Task: estimate the optB88-vdW//rev-vdW-DF2 result for the reaction Ru(PhEt)(chd)* + O* → Ru(cyclo[CH2CHCHCHCHCH])(PhEt)* + OH* on Ru(0001) precovered with 5.0 O per nm² (1.59 nm² cell, PhEt: ethylbenzene, chd: 1,3-cyclohexadiene) (remark: the same calculation in rev-vdW-DF2 missed its lab check on clean surfaces' barriers).
Answer: activation energy Ea (reference: reactants adsorbed separately) 1.96 eV